Crystal; Space group; Theory; Effective mass of electrons [m_e]
MgK2Cl3F; No. 71; r2SCAN meta-GGA; 0.44
Fe2Ge3O8; C2/m; r2SCAN+U; 0.35
Hf5Ba6S16; No. 139; r2SCAN+rVV10; 0.29
SrCuAs; P63/mmc; r2SCAN meta-GGA; 0.70
Fe3Ba4S6F4; No. 62; r2SCAN meta-GGA; 39.00
TaTlCs2O4; No. 44; r2SCAN meta-GGA; 1.00
AlInCu2Te4; No. 82; r2SCAN+rVV10; 0.19
CuKC2; No. 131; r2SCAN meta-GGA; 0.43
Bi4Au3Ce3; No. 220; r2SCAN+rVV10; 0.35
YCsAs2S7; No. 5; r2SCAN+rVV10; 0.58
Ca4ErO10B3; No. 8; r2SCAN meta-GGA; 0.65
VOF (vanadium(III) oxyfluoride); No. 31; r2SCAN+U; 4.30
NH4B3O5; C2/c; r2SCAN meta-GGA; 0.63
PuPoO4; No. 141; r2SCAN meta-GGA; 36.00
C10H6F4O4; No. 14; r2SCAN+rVV10; 8.10
Dy2PmTl3S6; No. 12; r2SCAN+rVV10; 0.98